{"formula": "Si(100)-(2×1), with one F on each dimer atom", "case": "etch step (*Si)GeF3 → *SiF + GeF2(g) (GeF2 leaving; once the site has reacted with 2 F2; Ge in place of the reacting Si atom), 1.18 nm² cell", "xc": "ωB97M-V//r2SCAN+rVV10 with a CCSD(T) cluster correction", "remark": "r2SCAN+rVV10 missed its lab check on desorption", "ΔEr for forming the separated products [eV]": 0.48}
{"formula": "OH-terminated m-ZrO₂(1̄11) (4.5 bridging OH nm⁻²)", "case": "C atom (in C11H19O2; bonded to 3 H and C; one of 6 alike) of reacted 2,2,6,6-tetramethyl-3,5-heptanedione (enol) (split into C11H19O2 (on Zr) and H (on O)), adsorbate coverage of 0.56 per nm²", "xc": "HSE06 ΔSCF on r2SCAN+rVV10 geometries", "remark": "not checked against measurements; other products may be lower", "core-level C 1s binding-energy shift (relative to C bonded to 3 H and C in gaseous Hthd, a mean over 6 such atoms) [eV]": -0.82}
{"formula": "Si at the Σ11 (332)[1-10] symmetric tilt grain boundary in fcc Cu", "case": "one solute atom per 1.20 nm²", "xc": "r2SCAN", "remark": "only its sign was checked against measurements", "free-surface minus interface segregation energy per solute atom (Rice-Wang, negative = embrittling), with the most stable site on either fracture surface [eV]": -0.25, "areal change in separation energy caused by the solute, for the most favorable site on either fracture surface [J/m^2]": -0.03}
{"formula": "a-Ga-Zn-O (cation ratio Ga:Zn = 5:1)", "case": "O atom (bonded to 3 Ga at 1.84 to 1.94 Å), quenched sample no. 5, free of defects", "xc": "HSE06 on r2SCAN geometries", "remark": "such values missed their lab check; a learned potential made the glass", "¹⁷O quadrupolar coupling constant C_Q [MHz]": 5.63}